{"compound": "Zn-site-doped ZnSe (F-43m) with 3.4×10²⁰ Al atoms per cm³ (1.56% of that sublattice)", "system": "regularly spaced neutral dopants, constrained to the pristine r2SCAN cell, no SO coupling", "method": "LAK on r2SCAN geometries", "remark": "not checked against measurements", "energy shift of the top of the valence band on doping, with the cores of the host atoms lined up [eV]": -0.025, "unfolded spectral weight of the valence band maximum [%]": 97, "projection of the VBM state onto Al [%]": 0.0, "dopant-induced CB edge shift (host-core reference) [eV]": -0.036, "retained spectral weight at the conduction band minimum (CBM) [%]": 99, "percentage contribution of aluminum to the conduction band minimum (CBM) [%]": 1.2}
{"compound": "AlSb (F-43m) at 6.25% Be occupancy of the Al site (1.1×10²¹ Be atoms per cm³)", "system": "periodic dopant array, charge state q = 0, cell fixed to the undoped r2SCAN+rVV10 lattice, no SOC", "method": "TASK on r2SCAN geometries", "remark": "not checked against measurements", "energy shift of the top of the valence band on doping, with the cores of the host atoms lined up [eV]": 0.144, "unfolded spectral weight of the valence band maximum [%]": 99, "projection of the VBM state onto Be [%]": 1.0, "dopant-induced CB edge shift (host-core reference) [eV]": 0.107, "retained spectral weight at the conduction band minimum (CBM) [%]": 100, "percentage contribution of beryllium to the conduction band minimum (CBM) [%]": 1.3}